Computed values

gaseous Cr(CO)4(NCMe) (name: (acetonitrile)tetracarbonylchromium) was studied in B2GP-PLYP-D3(BJ)//ωB97X-D3(BJ) (remark: not checked against measurements; the double hybrid and the other functionals disagree; spin-contaminated), where its vertical electron affinity EA_v equals -0.20 eV. Within CCSD(T)//ωB97X-D3(BJ), gaseous Si2Br6 (name: hexabromodisilane) (remark: not checked against measurements) is found to have a vertical electron affinity EA_v of -0.11 eV, an electron affinity (adiabatic) of 1.46 eV and an anion vertical detachment energy of 2.74 eV.